DFT results

We ran non-SCC DFTB (tight binding) on c-BN (applied [110]–[001] shear of +2.25%) and found that its elastic strain energy is 3.152 meV/atom and its τ$_{shear}$ is 7.069 GPa.

We ran BEEF-vdW on CuIn$_2$AsSe$_2$ (I-4m2) ((001) plane strained biaxially by -1.5%) and found that its elastic strain energy is 2.392 meV/atom and its ⟨σ$_∥$⟩ (tension positive) is -0.920 GPa.

When β-BeO (-2% [110] uniaxial strain) is calculated with r²SCAN, the elastic strain energy is 3.239 meV/atom and the σ$_{uniaxial}$ (tensile > 0) is -7.285 GPa.

We ran rVV10 on ZrTiTe4 (P2/m) (+1.8% shear strain between [010] and [100]) and found that its elastic strain energy is 0.479 meV/atom and its τ$_{shear}$ is 0.287 GPa.

When ZrCoZn (Cmcm) (-0.8% [001] uniaxial strain) is calculated with MACE-MPA-0 (machine-learned potential), the elastic strain energy is 0.485 meV/atom and the σ$_{uniaxial}$ (tensile > 0) is -1.267 GPa.

When Al4GeO8 (C2/m) (-2% uniaxial strain along [100]) is calculated with r²SCAN, the elastic strain energy is 2.209 meV/atom and the σ$_{uniaxial}$ (tensile > 0) is -3.509 GPa.

When Lu$_2$O$_2$Te (P-3m1) ((10-10) plane strained biaxially by +1%) is calculated with r²SCAN, the elastic strain energy is 2.400 meV/atom and the ⟨σ$_∥$⟩ (tension positive) is 2.124 GPa.

We ran rVV10 on zinc-blende HgTe ((001) plane strained biaxially by +2.4%, remaining dimensions unchanged) and found that its elastic strain energy is 9.558 meV/atom and its ⟨σ$_∥$⟩ (tension positive) is 1.612 GPa.

When MgGaAlSeS2Te (P1) (+1.6% biaxial strain in the (001) plane) is calculated with PET-OMat-S+D3(BJ) (machine-learned potential), the elastic strain energy is 1.362 meV/atom and the ⟨σ$_∥$⟩ (tension positive) is 0.539 GPa.

We ran SevenNet-0 (machine-learned potential) on A15 V$_3$Ir (Pm-3n) (+1.5% [001] uniaxial strain) and found that its elastic strain energy is 0.327 meV/atom and its σ$_{uniaxial}$ (tensile > 0) is 0.548 GPa.

We ran PBEsol on Rb$_3$NbSeTe$_3$ (R3m) ((0001) plane strained biaxially by -2.4%) and found that its elastic strain energy is 2.772 meV/atom and its ⟨σ$_∥$⟩ (tension positive) is -0.460 GPa.

When GaAl4AsSb4 (R3m) (-3% biaxial strain in the (0001) plane) is calculated with PBEsol, the elastic strain energy is 19.25 meV/atom and the ⟨σ$_∥$⟩ (tension positive) is -3.834 GPa.

When GaAl3N3P (Cm) (-1.5% biaxial strain in the (010) plane) is calculated with PET-MAD-S 1.6 (machine-learned potential), the elastic strain energy is 5.562 meV/atom and the ⟨σ$_∥$⟩ (tension positive) is -4.654 GPa.

We ran EAM (force field) on Ti$_4$Co$_3$Cu (Pmmm) (applied [100]–[010] shear of +4.5%) and found that its elastic strain energy is 7.819 meV/atom and its τ$_{shear}$ is 3.908 GPa.

We ran AIREBO (force field) on diamond (C) (-2.4% [111] uniaxial strain) and found that its elastic strain energy is 15.75 meV/atom and its σ$_{uniaxial}$ (tensile > 0) is -38.59 GPa.

When ordered AlAs$_{0.4}$Sb$_{0.6}$ (I-4m2) ((001) plane strained biaxially by -1%) is calculated with PBEsol, the elastic strain energy is 1.547 meV/atom and the ⟨σ$_∥$⟩ (tension positive) is -0.918 GPa.